InNb3O9 (P21/m); r²SCAN+rVV10; enthalpy of formation: -2.70 eV atom⁻¹
HfV2O6 (C2/m); r²SCAN+U; enthalpy of formation: -2.89 eV atom⁻¹
rhombohedral MgK$_{4}$Cl$_{6}$ (No. 167); DFT-r2SCAN; enthalpy of formation: -2.24 eV atom⁻¹
In7AlAs8 (F-43m); r²SCAN+rVV10; enthalpy of formation: -0.38 eV atom⁻¹